Calculated properties

## thermal ALD of NiSi on Ni/Si-terminated NiSi(010) (axes b < a < c) from NiCp(NO), then SiH4, then H2, doses: 10 Pa for 2 s then 100 Pa for 10 s then 100 Pa for 10 s, with 5 s purges
a mean-field microkinetic model on optB88-vdW//rev-vdW-DF2 (worse than guessing on published processes) results
remark: this model missed its lab check; growth from the precursor alone may be false; the model has no sink for the precursor's carbon, so any that stays limits growth; saturation is unsure, as dense layers rebuild the surface; no growth of NiSi, with solid SiO2 favoured; that may be false, as this functional puts deposition too far uphill
net Ni growth per cycle at 400 °C: 0.046 atoms/nm²
net Si growth per cycle at 400 °C: 0.092 atoms/nm²